DFT results

[r2SCAN meta-GGA] Ti3MnAl3Ge2 (P-62m): magnitude of the Mn quadrupole coupling constant = 5.56 MHz, highest pure quadrupole resonance frequency of manganese = 1.67 MHz, EFG tensor eigenvalue Vzz for Al = -2.25 ×10²¹ V/m², aluminum electric field gradient (EFG) asymmetry parameter = 0.29, magnitude of the Al quadrupole coupling constant = 7.97 MHz, highest pure quadrupole resonance frequency of aluminum = 2.35 MHz
[r2SCAN meta-GGA] BaCa2(CO3)2F2 (Cmcm): magnitude of the Ca quadrupole coupling constant = 1.63 MHz, highest pure quadrupole resonance frequency of calcium = 0.340 MHz, EFG tensor eigenvalue Vzz for C = 3.09 ×10²¹ V/m², carbon electric field gradient (EFG) asymmetry parameter = 0.07, EFG tensor eigenvalue Vzz for F = 1.00 ×10²¹ V/m², fluorine electric field gradient (EFG) asymmetry parameter = 0.43
[r2SCAN meta-GGA] tetragonal SrTi2As2O (P4/mmm): magnitude of the Ti quadrupole coupling constant = 44.7 MHz, highest pure quadrupole resonance frequency of titanium = 9.56 MHz, EFG tensor eigenvalue Vzz for As = -1.18 ×10²¹ V/m², arsenic electric field gradient (EFG) asymmetry parameter = 0.00, magnitude of the As quadrupole coupling constant = 8.86 MHz, highest pure quadrupole resonance frequency of arsenic = 4.43 MHz
[r2SCAN meta-GGA] tetragonal K4RuO4 (I4/m): magnitude of the Ru quadrupole coupling constant = 7.96 MHz, highest pure quadrupole resonance frequency of ruthenium = 2.39 MHz, EFG tensor eigenvalue Vzz for O = -2.19 ×10²¹ V/m², oxygen electric field gradient (EFG) asymmetry parameter = 0.75, magnitude of the O quadrupole coupling constant = 1.35 MHz, highest pure quadrupole resonance frequency of oxygen = 0.373 MHz
[r2SCAN+rVV10] tetragonal Ca4BiAs2 (I-42d): magnitude of the Bi quadrupole coupling constant = 149 MHz, highest pure quadrupole resonance frequency of bismuth = 24.8 MHz, EFG tensor eigenvalue Vzz for As = -6.31 ×10²¹ V/m², arsenic electric field gradient (EFG) asymmetry parameter = 0.27, magnitude of the As quadrupole coupling constant = 47.4 MHz, highest pure quadrupole resonance frequency of arsenic = 24.0 MHz
[r2SCAN+U] monoclinic BaLuFe4O7 (P2_1): magnitude of the Lu quadrupole coupling constant = 441 MHz, highest pure quadrupole resonance frequency of lutetium = 92.2 MHz
[r2SCAN meta-GGA] tetragonal Sc2Mg2Pd (I4/mmm): magnitude of the Mg quadrupole coupling constant = 0.273 MHz, highest pure quadrupole resonance frequency of magnesium = 0.082 MHz, EFG tensor eigenvalue Vzz for Pd = 0.01 ×10²¹ V/m²
[r2SCAN+rVV10] monoclinic C10H9BrRu (P2_1/m): magnitude of the Br quadrupole coupling constant = 568 MHz, highest pure quadrupole resonance frequency of bromine = 284 MHz
[r2SCAN meta-GGA] BaAlGe (P-6m2): magnitude of the Al quadrupole coupling constant = 0.369 MHz, highest pure quadrupole resonance frequency of aluminum = 0.111 MHz, EFG tensor eigenvalue Vzz for Ge = -0.82 ×10²¹ V/m², germanium electric field gradient (EFG) asymmetry parameter = 0.00, magnitude of the Ge quadrupole coupling constant = 3.89 MHz, highest pure quadrupole resonance frequency of germanium = 0.648 MHz
[r2SCAN+rVV10] tetragonal Cs2Sr2SbP (P4mm): magnitude of the Sb quadrupole coupling constant = 76.0 MHz, highest pure quadrupole resonance frequency of antimony = 22.8 MHz, EFG tensor eigenvalue Vzz for P = 0.87 ×10²¹ V/m², phosphorus electric field gradient (EFG) asymmetry parameter = 0.00
[r2SCAN meta-GGA] tetragonal MgHf3Pd4 (P4/mmm): magnitude of the Pd quadrupole coupling constant = 3.02 MHz, highest pure quadrupole resonance frequency of palladium = 0.842 MHz
[r2SCAN meta-GGA] tetragonal Co2PdGe2 (P4/mbm): magnitude of the Pd quadrupole coupling constant = 97.3 MHz, highest pure quadrupole resonance frequency of palladium = 29.2 MHz, EFG tensor eigenvalue Vzz for Ge = 5.45 ×10²¹ V/m², germanium electric field gradient (EFG) asymmetry parameter = 0.87, magnitude of the Ge quadrupole coupling constant = 25.8 MHz, highest pure quadrupole resonance frequency of germanium = 4.03 MHz